Task: estimate the HSE06 hybrid DFT result for Ag3Ni2 in Immm (in the unit cell of Ni2Cu3).
Answer: calculated band gap 0.00 eV

Q: What does r²SCAN-L give for Pt2ZrSSe5 in P3m1?
A: The calculated band gap is 0.16 eV.